At the DFT (LDA) level, LiIr [P-6m2] shows a formation energy of -0.2 eV per atom.

At the DFT (PBEsol) level, AlGa2P2Sb [P3m1] shows a formation energy of -0.3 eV per atom.

According to DFT (PBEsol), Li2K2TeS [Imma] has a formation energy of -1.1 eV per atom.

According to DFT (PBEsol), SnZnMg [F-43m] has a formation energy of -0.1 eV per atom.

According to DFT (r2SCAN), NaN3 [R-3m] (started as R3m) (remark: doubtful) has a formation energy of -0.2 eV per atom. Measurements on it find a formation enthalpy of 21.7 kJ/mol (298.15 K).

According to MS2, ScInAl2N4 [P4mm] has a formation energy of -1.0 eV per atom.

At the rSCAN level, CsCl-type HgCa (remark: doubtful: it includes the strain energy of another functional's geometry) shows a formation energy of -0.6 eV per atom. Measurements on it find a formation enthalpy of -114 kJ/mol (298 K, Knudsen effusion mass spectrometry).

At the DFT (PBEsol) level, ScGaAl2N4 [P4mm] shows a formation energy of -1.2 eV per atom.

According to MACE-MPA-0 (machine-learned potential), TaRuBa2O6 [Fm-3m] has a formation energy of -2.6 eV per atom.

At the DFT (PBEsol) level, BGaP2 [P-4m2] shows a formation energy of -0.2 eV per atom.

At the DFT (r2SCAN) level, W2RhTa [P4/mmm] shows a formation energy of 0.0 eV per atom.

At the DFT (LDA) level, PbPdHf [F-43m] shows a formation energy of -0.5 eV per atom.

At the DFT (PBEsol) level, Al4NAs3 [I-42m] shows a formation energy of -0.6 eV per atom.

According to optB88-vdW, ZrMoC [I41md] has a formation energy of -0.4 eV per atom.

According to optB86b-vdW, Mo2RhAl5 [P4/mmm] has a formation energy of -0.2 eV per atom.

According to DFT (PBEsol), GaAl2P2As [I-4m2] has a formation energy of -0.5 eV per atom.

At the DFT (PBE) level, Zr2HfB6 [R-3m] shows a formation energy of -1.0 eV per atom.

According to DFT (PBE), SnPdAu2 [P-6m2] has a formation energy of 0.0 eV per atom.

At the DFT (r2SCAN) level, NbTaC2 [P-3m1] shows a formation energy of -0.4 eV per atom.

At the DFT (r2SCAN) level, Ca4SO3 [Pm-3m] (remark: doubtful: it includes the strain energy of another functional's geometry) shows a formation energy of -2.8 eV per atom.

According to DFT (PBEsol), PdK2F4 [P4/mmm] has a formation energy of -2.2 eV per atom.

At the PET-MAD-S 1.6 (machine-learned potential) level, Nb2Ta [Fd-3m] shows a formation energy of 0.1 eV per atom.

According to DFT (LDA), AlGaAs2 [R-3m] has a formation energy of -0.2 eV per atom.

At the TPSS level, alpha-BeO shows a formation energy of -2.8 eV per atom. In experiments on it, the formation enthalpy is -611 kJ/mol (298 K).

At the DFT (r2SCAN) level, Ag2SrGe2 [I4/mmm] shows a formation energy of -0.4 eV per atom.

At the DFT (PBEsol) level, ZrHfCO [P4/mmm] shows a formation energy of -1.7 eV per atom.

According to DFT (r2SCAN), TiMoCu2 [Pmmm] has a formation energy of 0.1 eV per atom.

According to MACE-MPA-0 (machine-learned potential), ZrTaSi [Ima2] has a formation energy of -0.6 eV per atom.

According to DFT (r2SCAN), CdSi2 [P-3m1] has a formation energy of 0.3 eV per atom.

According to DFT (PBEsol), Rb4BrCl3 [Pm-3m] has a formation energy of -1.9 eV per atom.

According to SevenNet-l3i5 (machine-learned potential), Co2RuTa [P4/mmm] has a formation energy of -0.2 eV per atom.

At the DFT (LDA) level, NbTaGe [P3m1] shows a formation energy of 0.0 eV per atom.